DFT-r2SCAN predicts that Rb2MgCdF6 (Fm-3m) has a lattice parameter a of 8.448 Å.
DFT-HSE06 predicts that Co substituting for Cu in Y3Cu4Si4 (C2/m) (1 in 12) (remark: doubtful) has a total magnetization of the cell of 1.956 μ_B and a largest atomic spin magnetic moment of 1.902 μ_B.